beta-Ga₂O₃ (#12), K-on-Ga substitution, charge -1, spin 1/2, on the Ga site with 6 O at a mean 2.00 Å, about C1 symmetry, nucleus: Ga with 6 O at 1.94 to 2.08 Å, 4.13 Å from the atom with the most spin by PBEsol on HSE06 geometries (remark: this charge is never the stable one) -> ⁶⁹Ga quadrupolar coupling constant C_Q 10.6 MHz, atomic spin population (Voronoi partitioning) 0.001 electrons